tetragonal BaSrTi2O6 (BST 50/50) (space group P4/mmm), +1.6% biaxial strain in the (001) plane / r2SCAN / ΔE vs. the undeformed cell: 6.571 meV/atom / mean in-plane stress (negative in compression): 5.459 GPa